DFT results

amorphous InGaZnO$_4$ with a low mass density of 5.53 g cm⁻³, O atom (bonded to 3 In; 3.28 Å from the defect) at interstitial H (charge +1; as a hydroxyl; nearest metals Zn at 2.5 Å, Zn at 2.5 Å, In at 2.8 Å, Zn at 3.4 Å and In at 3.5 Å); HSE06 on r²SCAN geometries (remark: such values missed their lab check; a learned potential made the glass); ¹⁷O QCC (C_Q): 3.90 MHz